1. Te15O32F24 (P1): hybrid DFT (HSE06) net magnetization 0.00 μ_B/atom